| Crystal | System | Functional | Remark | ¹⁷O quadrupole coupling C_Q (eQV_zz/h) [MHz] | Electric-field-gradient (EFG) asymmetry η |
|---|---|---|---|---|---|
| a-InGaZnO4 (cooling rate 3 K/ps) | O atom (bonded to 2 In and 1 Ga; 2.89 Å from the defect) at an O vacancy (charge +2; the missing O was bonded to 2 In, 1 Ga and 1 Zn; nearest metals In at 2.4 Å, In at 2.5 Å, Zn at 2.5 Å, Ga at 2.9 Å and Ga at 3.4 Å) | r²SCAN | such values missed their lab check; a learned potential made the glass | 5.62 | 0.44 |